A Zn atom (bonded to 4 O; to 6 O without the defect; 3.34 Å from the defect) at interstitial H (charge -1; as a hydroxyl; nearest metals Zn at 2.3 Å, Zn at 2.4 Å, Ga at 2.6 Å, Zn at 2.9 Å and Ga at 2.9 Å) in Ga-Zn-O in the amorphous phase (Ga:Zn at. ratio 1:1) was studied in r2SCAN (remark: not checked against measurements; a learned potential made the glass; metals trap two of the electrons; includes a lasting rearrangement of the glass; without the cell's charged background, about 0.2 eV higher per unit of positive charge; with the core hole its sign may differ), where its initial-state chemical shift of the Zn 1s binding energy from its mean in the defect-free film equals -0.17 eV and its initial-state Zn 1s core-level binding energy shift relative to the same atom in the defect-free structure equals 0.46 eV.
A Zn atom (bonded to 4 O; 2.57 Å from the defect) at interstitial H (charge -1; as a hydroxyl; nearest metals Zn at 2.5 Å, Zn at 2.6 Å, In at 2.8 Å, Ga at 3.0 Å and In at 3.2 Å) in amorphous In-Ga-Zn oxide (In:Ga:Zn = 2:1:3) was studied in r2SCAN (remark: not checked against measurements; a learned potential made the glass; it may ionize in a larger cell; metals trap two of the electrons, and in HSE06 such forms are almost never as stable as charge +1; includes a lasting rearrangement of the glass; without the cell's charged background, about 0.2 eV higher per unit of positive charge; with the core hole its sign may differ), where its initial-state chemical shift of the Zn 1s binding energy from its mean in the defect-free film equals 0.12 eV and its initial-state Zn 1s core-level binding energy shift relative to the same atom in the defect-free structure equals 0.37 eV.
Within r2SCAN, a Zn atom (bonded to 4 O; 2.45 Å from the defect) at interstitial H (charge +1; as a hydroxyl; nearest metals Zn at 2.4 Å, Zn at 2.4 Å, Zn at 2.5 Å, Zn at 2.5 Å and Zn at 2.7 Å) in amorphous Ga-Zn oxide (Ga:Zn = 1:5) (remark: not checked against measurements; a learned potential made the glass; without the cell's charged background, about 0.2 eV higher per unit of positive charge; with the core hole its sign may differ) is found to have an initial-state chemical shift of the Zn 1s binding energy from its mean in the defect-free film of -0.18 eV and an initial-state Zn 1s core-level binding energy shift relative to the same atom in the defect-free structure of 0.17 eV.
Within r2SCAN, a Zn atom (bonded to 3 O; to 4 O without the defect; 2.11 Å from the defect) at an O vacancy (charge 0; the missing O was bonded to 1 In and 3 Zn; nearest metals Zn at 1.3 Å, Zn at 1.5 Å, Zn at 2.1 Å, In at 2.6 Å and In at 3.4 Å) in In-Zn-O in the amorphous phase (In:Zn at. ratio 1:5) (remark: not checked against measurements; a learned potential made the glass; includes a lasting rearrangement of the glass; with the core hole its sign may differ) is found to have an initial-state chemical shift of the Zn 1s binding energy from its mean in the defect-free film of 1.13 eV and an initial-state Zn 1s core-level binding energy shift relative to the same atom in the defect-free structure of 0.89 eV.